DFT results

1. Ti₂MoWCN [No. 44]: DFT (PBE) density of states within about 0.2 eV of the Fermi level 0.809 states/eV per atom
2. MnNiGeSn [No. 216]: PW91 density of states within about 0.2 eV of the Fermi level 0.782 states/eV per atom, mean Fermi velocity 3.643 10⁵ m/s, spin polarisation near the Fermi level -18.05 %, largest spin moment on one atom 4.007 μB
3. VMoN2 [P63/mmc], on the lattice of MnMoN2: DFT (r2SCAN) density of states within about 0.2 eV of the Fermi level 0.411 states/eV per atom
4. Sn [No. 194]: DFT (PBE) density of states within about 0.2 eV of the Fermi level 0.037 states/eV per atom
5. theta-Al2Cu [I4/mcm], at 6 GPa: DFT-LDA density of states within about 0.2 eV of the Fermi level 0.326 states/eV per atom
6. SnCu [R-3m], on the lattice of AlCu: DFT (r2SCAN) density of states within about 0.2 eV of the Fermi level 0.259 states/eV per atom
7. MoRu [No. 187], (0001)-plane biaxial strain: +2.4%: DFT (PBE) density of states within about 0.2 eV of the Fermi level 1.115 states/eV per atom, mean Fermi velocity 4.327 10⁵ m/s, energy relative to the unstrained cell 27.72 meV/atom, mean in-plane stress, positive in tension 11.47 GPa
8. Ti₂HfMoSi₄ [No. 25], at 6 gigapascals: DFT (PBEsol) (remark: doubtful) density of states within about 0.2 eV of the Fermi level 0.599 states/eV per atom